Calculated properties

Formula & Functional & Remark & Result \\
\hline
Au (001) on top of YPO4 (100) & r²SCAN+rVV10 & - & separation between the metal and substrate slabs 2.19 Å \\
ZrSi2 on In2AsP(001) & DFT (r2SCAN) & - & interface energy -0.08 J m⁻² \\
AuSn (10-10)/Ba2MgWO6 (100) & r²SCAN+rVV10 & - & shortest nearest-neighbour distance across the interface 2.14 Å; interfacial dipole 2.72 eV \\
Pt2Si3 (10-10) on Ba2TiO4 (001) & r²SCAN+rVV10 with HSE06 band edges & this method failed a lab check: a barrier's change between two metals on one substrate & barrier height Φ_Bn 2.97 eV; barrier height Φ_Bp 2.80 eV \\